Compound & Space group & Case & Functional & Remark & Result \\
\hline
N_O in amorphous In-Ga-Zn-O (In:Ga:Zn = 3:1:2) & - & at an O site originally bonded to Ga at 1.95 Å, In at 2.08 Å, In at 2.19 Å, In at 2.27 Å & HSE06 & a learned potential made the glass; not checked against measurements, and a related check on crystals missed; a single hole may be bound too weakly; one site in one model & U_eff -0.89 eV \\
Ga$_2$O$_3$ in non-crystalline form & - & reaction Ga-O + H2O → Ga-OH + H-O of one molecule with one Ga-O bond, lowest found in a search over such bonds & r²SCAN on r²SCAN+rVV10 geometries & the same calculation in r2SCAN+rVV10 missed its lab check on reaction energies; a learned potential made the glass; the search is unsure in glasses with a metal; the attacked bond doesn't fully break & energy change on reaction, starting from the free gas and the gas-free glass (negative when favoured) -1.05 eV \\
In-Ga-Zn oxide (amorphous, 3:2:1 metal atomic ratio) & - & O atom (neighbours Zn at 2.01 Å (which has 4 O), In at 2.14 Å (6 O), In at 2.16 Å (5 O), Ga at 2.32 Å (4 O); 2.41 Å from the defect) at an O vacancy (charge +1; the missing O was bonded to 1 In, 1 Ga and 2 Zn; nearest metals Ga at 1.9 Å, Zn at 2.2 Å, Zn at 2.2 Å, In at 2.4 Å and In at 3.5 Å) & HSE06 on r²SCAN geometries & a learned potential made the glass; it may ionize in a larger cell; this form is never the stable one in HSE06 & spin-up minus spin-down s-electron count in the atomic PAW sphere 0.010 electrons; n$_p$↑ − n$_p$↓ within the atomic PAW sphere 0.083 electrons \\
gaseous PbCl & - & name: lead monochloride & ωB97X-D3(BJ) & - & Pb Hirshfeld charge 0.31 e; Cl Hirshfeld charge -0.31 e; Pb Hirshfeld spin population 0.94; Cl Hirshfeld spin population 0.06 \\
MoCl$_2$* → MoCl* + Cl* on the Mo/N-terminated β-Mo$_2$N(001) surface & - & - & rev-vdW-DF2 & this method puts whole depositions too far uphill & ΔE of reaction with adsorbates at infinite separation 0.31 eV \\
a 2-atom Ru cluster on α-cristobalite SiO2(101) with 4.9 single silanols per nm² & - & - & r²SCAN+rVV10 & this method missed its lab check; reactions weren't searched for, so a lower one may exist & energy of the surface-bond-breaking configuration relative to the lowest-energy intact configuration -0.93 eV \\
SiH2(NMe2)2 adsorbed on hydroxylated monoclinic ZrO2(-111), with 4.5 bridging OH per nm² & - & coverage 0.75 per nm², intact & ωB97M-V//r²SCAN+rVV10 & not checked against measurements; a bond of the surface opens & adsorption energy E$_{ads}$ (negative = exothermic) -1.93 eV \\
molybdenum thermal ALD on the Mo(110) surface by alternating MoO$_2$I$_2$ and H$_2$O pulses & - & doses: 10 Pa for 2 s then 100 Pa for 10 s, with 5 s purges & a mean-field microkinetic model on r²SCAN+rVV10//rev-vdW-DF2 (worse than guessing on published processes) & this model missed its lab check; saturation is unsure, as dense layers rebuild the surface; no growth of Mo, with solid MoO2 favoured; that may be false, as this functional puts deposition too far uphill & net Mo GPC at 100 °C 0.00 atoms/nm²; net Mo GPC at 200 °C 0.00 atoms/nm²; net Mo GPC at 300 °C 0.00 atoms/nm²; net Mo GPC at 400 °C 0.00 atoms/nm² \\
gaseous CBr2 & - & name: dibromomethylene & ωB97M-V without VV10//ωB97X-D3(BJ) & - & electric dipole moment 1.17 D; mean static electronic polarizability volume α′ 8.81 Å^3 \\
wurtzite AlN with 16.7% Be and 16.7% Sn on the cation sublattice & - & stress-free, one quasi-random Al32Be8Sn8N48 cell & r²SCAN+rVV10 & not checked against measurements & cell parameter a 3.128 Å; c 5.022 Å \\
gaseous ScCl2Br & - & name: bromodichloroscandium & ωB97X-D3(BJ) & - & harm. freq. (mode 1/6, ascending) 68 cm⁻¹; harm. freq. (mode 2/6, ascending) 79 cm⁻¹; harm. freq. (mode 3/6, ascending) 88 cm⁻¹; harm. freq. (mode 4/6, ascending) 299 cm⁻¹; harm. freq. (mode 5/6, ascending) 454 cm⁻¹; harm. freq. (mode 6/6, ascending) 493 cm⁻¹ \\
zincblende gallium(III) arsenide & F$\bar{4}$3m & gadolinium substituting for gallium ($\mathrm{Gd_{Ga}}$), neutral, 1e20 defects/cm³ & HSE06 (partly with r²SCAN force constants) + T-matrix and Boltzmann transport & the same calculation in r2SCAN missed its lab check; from a small supercell, whose images affect the defect strongly & 200 K lattice thermal conductivity 27.7 W/m·K; 400 K lattice thermal conductivity 16.6 W/m·K; 600 K lattice thermal conductivity 11.9 W/m·K \\
Ti-site Ru in amorphous TiN & - & mean over sites & r2SCAN & not checked against measurements; a learned potential made the glass & ΔE$_{sub}$, reference: bulk Ru, bulk Ti 2.86 eV \\
an isolated pair of neutral K and Ni atoms & - & lowest electronic state found, relative to the separate atoms & scalar-relativistic MP2 & not checked against measurements; far from CCSD(T), as second order isn't enough & two-body interaction energy at 1.3 Å separation 12.62 eV; two-body interaction energy at 1.4 Å separation 6.432 eV \\
O-atom loss on electron ionization of gaseous P(O)H$_2$ (products: PH$_2$⁺ + O + 2 e⁻) & - & - & CCSD(T)//ωB97X-D3(BJ) & not checked against measurements & E$_{th}$ (thermochemical, 0 K) 14.35 eV \\
vapor-phase conversion of TaCl$_5$ to Ta(N(CH$_3$)$_2$)Cl$_4$ by protonolysis with HN(CH$_3$)$_2$ (byproduct HCl) & - & - & PW6B95-D3(BJ)//ωB97X-D3(BJ) & the same calculation in ωB97M-V missed its lab check on transition metals' reaction enthalpies & reaction enthalpy ΔH$_r$ (298 K) 7.0 kJ mol⁻¹ \\
surface reaction CH$_3$C(C)CC(CH)CH$_3$_ads → CH$_3$C(C)CCCH$_3$_ads + CH_ads over Ru(10$\bar{1}$1) & - & - & RPBE//rev-vdW-DF2 & - & transition-state energy relative to the adsorbed reactant 0.69 eV \\
*CH$_3$C(O)CC(CH)O + *O → *CH$_2$C(O)CC(CH)O + *OH on Ir(211) & - & - & rev-vdW-DF2 & this method missed its lab check & reaction barrier referenced to the separately adsorbed reactants 1.26 eV \\
bare, unpassivated NiSi(010) (space group No. 62, Pnma setting, b shortest) & - & surface Ni atom (bonded to 4 Si, and to 2 C of the adsorbate; 0.2 Å above the adsorbate-free surface's top heavy atom) beside reacted MgCp2 (split into C5H5Mg (on Ni) and C5H5 (on Ni and Si)), coverage 0.89 per nm² & PBEsol ΔSCF on r²SCAN+rVV10 geometries & its lab check passed, but had no case like this; the thin slab distorts; the surface is metastable, as it has a lower form; other products may be lower & Ni 2p3/2 core-level shift with respect to the substrate line -0.59 eV \\
α-germanium monoselenide & Pnma & fluorine substituting for selenium ($\mathrm{F_{Se}}$) & DD-RSH-CAM & - & nearest-neighbour distance d$_{NN}$ of F (neighbour: Ge), charge +1 1.99 Å; Δr(F) from the lattice site, q = +1 0.83 Å; nearest-neighbour distance d$_{NN}$ of F (neighbour: Ge), charge -1 1.81 Å; Δr(F) from the lattice site, q = -1 1.11 Å \\
amorphous InGaZnO4 of low density (5.53 g/cm³) & - & In atom (neighbours O at 2.08, 2.12, 2.12, 2.19, 2.24 and 2.60 Å; nearest metal Ga at 3.12 Å), defect-free, quenched sample 3 & HSE06 ΔSCF on r²SCAN geometries & not checked against measurements; a learned potential made the glass & ΔBE(In 3d) relative to the In mean in the defect-free film 0.24 eV \\
polar orthorhombic ZrO$_2$ (space group 29) with a cation-site Ti fraction of 6.25% & - & (111) film at -2% biaxial strain, one quasi-random Zr30Ti2O64 cell, uniform polarization reversal with the polar and spacer layers swapping roles & r²SCAN+rVV10 & not checked against measurements & polarization reversal barrier 32.9 meV per formula unit; ΔE between final and initial polarization states, E$_{final}$ − E$_{initial}$, with dopants kept on their original sites 0.0 meV per formula unit; spontaneous polarization P$_s$ (half the switched charge along c) 59.0 μC cm⁻²; spontaneous polarization P$_s$ perpendicular to the film plane 35.2 μC cm⁻² \\
complex formed by NbBr$_5$ and SiH$_3$N(CH$_3$)$_2$ in the gas phase before they exchange ligands to produce Nb(N(CH$_3$)$_2$)Br$_4$ and SiH$_3$Br & - & singlet & PBE0-D3(BJ)//ωB97X-D3(BJ) & not checked against measurements & relative enthalpy at 298 K (vs. separated reactants) -61.7 kJ mol⁻¹ \\
4H-carborundum & - & beryllium substituting for carbon ($\mathrm{Be_{C}}$), on the 2a site with 4 Si neighbours at a mean 1.89 Å & G0W0 from r²SCAN + r²SCAN relaxation energies & an unsure finite-size correction; the host's gap may be too narrow; not converged with the cell's size; not checked against measurements & (4+/3+) transition level above the valence band 0.81 eV \\
copper (Cu) & Fm$\bar{3}$m & hydrogen diffusing interstitially, no tunneling & r²SCAN + harmonic transition-state theory & this method missed its lab check on activation energies & log10 diffusivity (m²/s, T = 100 °C) -11.9; log10 diffusivity (m²/s, T = 400 °C) -9.4; log10 diffusivity (m²/s, T = 800 °C) -8.2; effective activation energy of diffusivity, −k$_B$ d(ln D)/d(1/T), at 400 °C 0.42 eV; log₁₀ of the diffusivity prefactor in m²/s at 400 °C -6.2 \\
tantalum mononitride (TaN) & P$\bar{6}$m2 & free-standing 0.72 nm thick (0001) film, 5 atomic layers, both faces Ta-terminated, with 6.7 Cl atoms/nm² adsorbed in an ordered layer on the top face, 300 K, current along [1-100] & PBEsol on rescaled r²SCAN geometries & not checked against measurements; a slightly lower magnetic state may exist; the adsorbed atoms are so close that they probably repel and overlap & ballistic-limit G/W 4.56 G₀/nm; ballistic Landauer conductance per cross-sectional area G/A 0.492 ×10¹⁵ S/m²; bulk-normalized ballistic conductance per area 10.6; conductivity relative to bulk at the same constant relaxation time 9.03 \\
gaseous CoCl2 & - & name: cobalt dichloride & CCSD(T)//ωB97X-D3(BJ) & not checked against measurements & ionization energy without geometry relaxation 10.70 eV; adiabatic ionization energy (AIE) 10.61 eV; vertical electron affinity (VEA) 2.46 eV; adiabatic EA 2.48 eV; vertical detachment energy of the anion 2.73 eV \\
single W-for-Zr substitution 4.3 Å under the terminating Si plane of ZrSi$_2$(021) & - & axes c < a < b & r²SCAN+rVV10 on rescaled rev-vdW-DF2 geometries & the same calculation in rev-vdW-DF2 missed its lab check on pure metals & reaction energy ΔE for host + W(s) → W-substituted host + Zr(s) 2.52 eV; impurity segregation energy, E(this site) − E(same site type 4.6 Å deep) -0.04 eV \\
Si(110), with one H on each top Si atom & - & etch step (*Si)SiF3 + H2O(g) → *SiH + SiF3(OH)(g) (H2O breaking the last Si-Si back bond; once the site has reacted with 2 HF), 1.25 nm² cell & r²SCAN+rVV10 & may include the relief of strain in an etched pit & Δμ$_⊥$ per cell (outward positive, post-step minus pre-step surface, any gas product gone) 0.16 e Å \\
the transition state of the gas-phase ligand exchange NbCl5 + SiH3N(CH3)2 → Nb(N(CH3)2)Cl4 + SiH3Cl & - & singlet path & ωB97X-D3(BJ) & - & length of the Nb-Cl bond being cleaved 2.59 Å; breaking-bond Nb-Cl MBO 0.55; length of the Si-N bond being cleaved 2.17 Å; breaking-bond Si-N MBO 0.43; r(Nb–N) for the bond being formed 2.13 Å; Nb–N Mayer bond order (forming bond) 0.67 \\
wurtzite aluminium nitride & P6$_3$mc & cobalt substituting for aluminum ($\mathrm{Co_{Al}}$), charge -1, 3 unpaired electrons, no free-carrier scattering, 1e20 defects/cm³, averaged over directions & r²SCAN + T-matrix and Boltzmann transport & this method missed its lab check on dopants that give free carriers; leaves out scattering by the defect's spin or reorientation & LTC at 300 K with the defect modelled solely by its mass difference ΔM 219 W/m·K \\
lone cobalt atom on a free-standing one-layer 1H-NbS$_2$ membrane with one vacant S column (two S atoms missing) & - & - & r²SCAN+rVV10 on rev-vdW-DF2 geometries & not checked against measurements; noisy, as this method makes the sheet falsely magnetic & penetration barrier through the sheet from the landing site 1.50 eV \\